Calculated properties

| crystal | space group | system | theory | remark | result |
|---|---|---|---|---|---|
| cubic CaSiO3 perovskite | Pm-3m | Ir substituting for Si, 1 in 7 | GGA-PBEsol | - | substitution energy 8.06 eV |
| In | P4132 | (001) surface, 8.1 Å film | GGA-PBEsol | doubtful | density of states within about 0.2 eV of the Fermi level 0.428 states/eV per atom |
| Ba2 La1 Rh1 | P4/nmm | (100) face, 10.2 Å thick film | HSE | - | calculated band gap 0.00 eV |
| zircon-type LuVO4 | I41/amd | Br substituting for O, 1 in 24 | GGA-PBEsol | - | calculated gap between filled and empty levels 0.101 eV |
| Al2 S1 Se2 | Cm | - | GGA-PBEsol | doubtful: it relaxed to a cell whose proportions differ from the given one's by over 8% | calculated band gap 2.07 eV |
| Co2 Mn4 Pd2 Pt1 | C2/m | - | MACE-MPA-0 (machine-learned potential) | - | transverse speed of sound in a polycrystal 2.484 km/s; elastic Debye temperature 343.7 K |
| InSn2Sb | I-42d | (110) surface, 9.3 Å film | HSE | - | density of states within about 0.2 eV of the Fermi level 0.105 states/eV per atom |
| tetragonal BiOBr | - | two-dimensional structure, 1-layer | r2SCAN+D3(BJ) | - | electron affinity 4.69 eV |